Calculated properties

We ran HSE06 on MgAl2Se4 (I-4) (remark: doubtful) and found that its hole mass (harmonic mean over directions) is 1.015 m_e.

We ran optB88-vdW on orthorhombic Ca3SnSe4 (Cmmm) and found that its hole mass (harmonic mean over directions) is 0.618 m_e.